DFT-HSE06 predicts that interstitial Au in gamma-InSe (R3m) (with the pure elements as reservoirs) (remark: a lower state may be missing; not checked against measurements) has a formation energy with Fermi level in mid gap of 1.19 eV, a most stable charge with Fermi level in mid gap of 1 e and a formation energy with Fermi level at valence band top (charge +1) of 0.61 eV.
ωB97M-V/C-PCM//B3LYP-D4 predicts that the aqueous oxidation of the Si-H bond of SiH(NH2)2-H (a cluster model of hydrogen-rich nitride or polysilazane) by HO2⁻ (3 further explicit waters, etchant at 1 mol/L, multistep oxidation) (remark: this method missed its lab check) has a Gibbs energy of the reactant complex relative to the separated reactants (25 °C) of 21.3 kJ/mol, a Gibbs energy of the first transition state relative to the separated reactants (Si-O forms and H transfer, 25 °C) of 44.1 kJ/mol, a Gibbs energy of the first intermediate relative to the separated reactants (adduct, 25 °C) of 21.3 kJ/mol, a Gibbs energy of the second transition state relative to the separated reactants (H transfer, 25 °C) of 30.0 kJ/mol, a Gibbs energy of the second intermediate relative to the separated reactants (adduct, 25 °C) of 5.7 kJ/mol and a Gibbs energy of the third transition state relative to the separated reactants (Si-O forms and 2 H transfers, 25 °C) of 72.2 kJ/mol.
RPBE//rev-vdW-DF2 gives the reaction CHCHN* → C2H2* + N* on Co/Si-terminated CoSi2(110) an activation barrier from the adsorbed reactant of 1.49 eV.
rev-vdW-DF2 on r2SCAN+rVV10 geometries predicts that the reaction S-S + H2O → S-OH + H-S of one molecule with one S-S bond in glassy GeS2 (reacting bond 2.06 Å long, chosen for a low transition-state energy, attacked atom S bonded to 1 S and 1 Ge, leaving atom S bonded to 1 S and 1 Ge, angle 106° to the bond) (remark: not checked against measurements; a learned potential made the glass) has an energy of the molecule beside the bond before it reacts (relative to the free gas and the empty glass) of -0.19 eV.